DFT results

crystal & space group & case & theory & remark & result \\
\hline
bare (0001)-oriented Ru & - & band of the rock of CH3 bonded to N (mixed with the antisymmetric N-C stretch of CH3 bonded to N; the 3rd highest in wavenumber of 3 such; 6 modes per cell) at the reacting site after the step Ti(NMe2)4 → Ti(NMe2)3* + NMe2*, 1.0 nm² surface cell & DFT-PBEsol & not checked against measurements; the product may have lower forms & IR intensity per cell with the field normal to the surface 1.1 km/mol \\
monoclinic ZrO$_{2}$ & P2$_{1}$/c, monoclinic & hafnium substituting for zirconium adjacent to niobium substituting for zirconium, charge -1, spin 1, about C1 symmetry, nucleus: Nb with 7 O at 2.11 to 2.28 Å, part of the defect and with the most spin & DFT-HSE06 & not checked against measurements; the sign means little, as η is near 1 & ⁹³Nb NQCC 42.2 MHz; electric field gradient asymmetry parameter 0.91 \\
a-In-Ga-O (cation ratio In:Ga = 1:5) & - & Ga atom (neighbours O at 1.83, 1.83 and 1.84 Å; H at 1.67 Å; nearest metal Ga at 2.98 Å; 1.67 Å from the defect) at an O vacancy holding one H (charge +1; as H on metal; the missing O was bonded to 3 Ga; nearest metals Ga at 1.9 Å, Ga at 2.2 Å, Ga at 2.5 Å, Ga at 3.4 Å and Ga at 3.4 Å) & r²SCAN ΔSCF & not checked against measurements; a learned potential made the glass; includes a lasting rearrangement of the glass; without the cell's charged background, about 0.2 eV higher per unit of positive charge & Ga 2p XPS binding energy shift vs. the mean over Ga atoms in the defect-free film -0.02 eV \\
α-Al$_{2}$O$_{3}$ & R$\bar{3}$c, rhombohedral & gallium substituting for aluminum adjacent to silicon substituting for aluminum, charge 0, spin 1/2, about C3 symmetry, nucleus: O with 3 Al at 1.81 to 1.91 Å and 1 Ga at 1.96 Å, 1.96 Å from the atom with the most spin, mean of 3 alike & DFT-HSE06 & this charge is never the stable one & atomic p spin population ρ$_{p}$ (PAW sphere) 0.080 electrons \\
N adsorbed on clean Mo(211), coverage 1.0 nm⁻² & - & 0.97 nm² supercell & r²SCAN+rVV10 & r2SCAN+rVV10's magnetism here may be an artefact & mean Bader charge per added nitrogen atom bonded to 3 Mo -1.28 e; mean N-Mo bond length for added N bonded to 3 Mo 1.984 Å \\
atomic I adsorbed on Al/Sc-terminated Al$_{3}$Sc(111) precovered with 6.0 I per nm² & - & supercell area of 1.16 nm² & RPBE//rev-vdW-DF2 & the same calculation in rev-vdW-DF2 missed its lab check on clean surfaces & adsorption energy, with more negative values meaning stronger binding -1.38 eV; adsorption energy relative to that on the clean surface (positive = destabilized) 1.13 eV \\
Co(EtCp)2 adsorbed on Si-terminated CoSi2(111) precovered with 16.1 Si per nm² & - & supercell area of 1.49 nm² & RPBE//rev-vdW-DF2 & the same calculation in rev-vdW-DF2 missed its lab check on clean surfaces & adsorption energy, with more negative values meaning stronger binding -0.39 eV \\
GaN & - & arsenic substituting for nitrogen adjacent to phosphorus substituting for nitrogen, charge +1, spin 1/2, about C1 symmetry, nucleus: Ga with 3 N at 1.92 to 1.93 Å and 1 As at 2.29 Å, 2.29 Å from the atom with the most spin, the lower in isotropic coupling's size of 2 such & PBEsol on HSE06 geometries & - & C$_{Q}$(⁶⁹Ga) 17.7 MHz; spin density integrated over the atom's Voronoi cell 0.002 electrons \\
wurtzite BeO & P63mc & Sb on Be's site, charge +3, no free-carrier scattering, 1e20 defects/cm³ & r²SCAN + T-matrix and Boltzmann transport & this method missed its lab check on dopants that give free carriers; the defect's scattering is probably a little low; its structure depends on the supercell's size & average inverse phonon lifetime due to defects at 3 THz 44 ns⁻¹; average inverse phonon lifetime due to defects at 4 THz 700 ns⁻¹; average inverse phonon lifetime due to defects at 6 THz 150 ns⁻¹; average inverse phonon lifetime due to defects at 8 THz 150 ns⁻¹; average inverse phonon lifetime due to defects at 12 THz 190 ns⁻¹; average inverse phonon lifetime due to defects at 16 THz 200 ns⁻¹ \\
reactant complex of the gas-phase protolysis Ti(CH3CH(CH3)O)4 + HI → Ti(CH3CH(CH3)O)3I + CH3CH(CH3)OH & - & S = 0 & PW6B95-D3(BJ)//ωB97X-D3(BJ) & not checked against measurements & ΔH_298 with respect to the isolated reactants -31.4 kJ mol⁻¹ \\
the gas-phase oxygen transfer Ir(hfac)(CO) + N2O → IrO(hfac)(CO) + N2 & - & hfac: hexafluoroacetylacetonate & ωB97M-V//ωB97X-D3(BJ) & this method missed its lab check on activation energies; strong spin-orbit coupling is left out; a far lower saddle may exist & activation enthalpy at 298 K relative to the separated reactants on the singlet surface -5.6 kJ mol⁻¹ \\
amorphous In-Ga-Zn-O (In:Ga:Zn = 2:1:3) & - & O atom (bonded to 3 In and 1 Zn; to 2 In and 2 Zn without the defect; 3.10 Å from the defect) at interstitial H (charge -1; as H on metal; nearest metals Zn at 1.7 Å, In at 1.9 Å, Zn at 2.9 Å, Zn at 3.4 Å and Ga at 3.5 Å) & DFT-r2SCAN & such values missed their lab check; a learned potential made the glass; usually not the lowest form at this charge; includes a lasting rearrangement of the glass & ¹⁷O quadrupole coupling C_Q (eQV_zz/h) 2.13 MHz; quadrupolar asymmetry parameter η$_{Q}$ 0.68 \\